Calculated properties

## cubic Cr₄AlZnS₈ (F4̄3m)
DFT-r2SCAN results
enthalpy of formation: -1.07 eV/atom

## tetragonal TaRuO₄ (I4₁md)
DFT-r2SCAN results
enthalpy of formation: -2.22 eV/atom